Calculated properties

[HSE06] VNaTeO6 (space group P21): theoretical band gap E_g = 3.1 eV